DFT results

Nd4Sb3 (I-43d) by r²SCAN+rVV10 -> elastic stiffness constant C11 126 GPa, elastic stiffness constant C12 36.8 GPa, elastic stiffness constant C44 26.8 GPa